Q: What does r2SCAN give for the recoil ejection of F from the surface of one-layer MoS2 bearing 2.9 added F atoms per nm² (T = 0 K, cell area A = 1.40 nm², outward recoil ⊥ surface, outermost F bound to 1 surface Mo)?
A: The F–Mo internuclear separation for the bond holding it to the surface before the recoil is applied is 1.88 Å, the Bader charge on the kicked F atom before the kick is -0.53 e and the mean partial charge from Bader analysis on the molybdenum attached to it before momentum transfer is 2.05 e.